We ran transition-state theory on ωB97M-V//r²SCAN+rVV10 on H2 adsorbed on a full inhibitor layer of ethanol (bound by EtOH + OH* → C2H5O* + H2O; 5.4 per nm²) on amorphous Al2O3 with 7.2 OH/nm² (1.11 nm² supercell, gas pressure 10 Pa) (remark: r2SCAN+rVV10 missed its lab check on layers' densities and losses; one patch of a glass that a learned potential made; the reference surface relaxed to a lower form; the slab has a lower form) and found that its log10 of the equilibrium site occupancy (fraction of sites) by the intact molecule at 250 °C, neglecting reactions is -8.7. We ran transition-state theory on ωB97M-V//r²SCAN+rVV10 on GeH4 adsorbed on amorphous HfO2 with 6.7 OH per nm² (1.19 nm² cell, gas at 10 Pa) (remark: not checked against measurements; one patch of a glass that a learned potential made) and found that its log10 of the equilibrium site occupancy (fraction of sites) by the intact molecule at 250 °C, neglecting reactions is -6.2. When bis(cyclopentadienyl)dihydridomolybdenum adsorbed on AlN(0001) surface terminated by NH2 on three quarters of the top Al and by NH3 on the remaining quarter (1.00 nm² supercell, gas pressure 10 Pa) is calculated with transition-state theory on ωB97M-V//r²SCAN+rVV10 (remark: not checked against measurements; the polar slab has an unscreened field), the log10 of the equilibrium site occupancy (fraction of sites) by the intact molecule at 250 °C, neglecting reactions is -5.9. We ran transition-state theory on r²SCAN+rVV10 on MoO2Cl2 adsorbed on a full inhibitor layer of aniline (bound by aniline → C6H6N* + H*; 4.5 per nm²), less one molecule per cell, on clean C54-TiSi2(001) surface (1.57 nm² supercell, gas pressure 10 Pa) (remark: not checked against measurements; the slab has a lower form; with estimated vibrations) and found that its log10 of the equilibrium site occupancy (fraction of sites) by the intact molecule at 400 °C, neglecting reactions is -7.5.